Calculated properties

[HSE06] Au4AgIn (space group P2/m): volume = 18.2 Å³/atom